r²SCAN predicts that BaWO₄ in I4₁/amd, #141 has a formation enthalpy of -2.83 eV atom⁻¹. In the lab, BaWO4 (I41/a) shows a formation enthalpy of -2.91 eV/atom (298 K).

r²SCAN predicts that GaTiTaO₆ in P4₂nm, #102 has a formation enthalpy of -2.88 eV atom⁻¹.

r²SCAN predicts that LaInSb2 in Pnma has a formation enthalpy of -0.83 eV atom⁻¹.

r2SCAN+rVV10 gives BaCeAs₂ in R3̄m, #166 a formation enthalpy of -1.49 eV atom⁻¹.

r2SCAN+D4 predicts that TaGe₂P₄ in R3m, #160 has a formation enthalpy of -0.25 eV atom⁻¹.

r²SCAN predicts that Sc₂Mg₆N in P3̄1m, #162 has a formation enthalpy of -0.48 eV atom⁻¹.

HSE06+D3 gives HBO in Pmmn a formation enthalpy of -1.33 eV atom⁻¹. In experiments on B3O3H3 (boroxin), the formation enthalpy is -1262 kJ/mol, or -1.453 eV/atom (298 K).

r²SCAN predicts that Ti₂NbVW₂Zn in I4mm, #107 has a formation enthalpy of -0.08 eV atom⁻¹.

r2SCAN+U predicts that CsCoMn₂O₆ in P6₃/mcm, #193 has a formation enthalpy of -1.81 eV atom⁻¹.

r2SCAN+rVV10 predicts that Ag2HgGeTe4 in I-4 has a formation enthalpy of -0.09 eV atom⁻¹.

r2SCAN+rVV10 gives TbPbSn2 in P4/mmm a formation enthalpy of -0.44 eV atom⁻¹.

HSE06 gives Na₆Ni₃Si₃₄ in R3̄m, #166 (spin-restricted) a formation enthalpy of -0.05 eV atom⁻¹.

r²SCAN gives V₆NiBe in Pm3̄, #200 a formation enthalpy of -0.10 eV atom⁻¹.

r2SCAN+U predicts that Cu₂MgO₄ in P2/c, #13 has a formation enthalpy of -1.20 eV atom⁻¹.

r²SCAN predicts that Sr₂Pd₉Sb₃ in C2/c, #15 has a formation enthalpy of -0.65 eV atom⁻¹.

r²SCAN gives ScHf2Ir2PtSnBiTe in Imm2 a formation enthalpy of -0.93 eV atom⁻¹.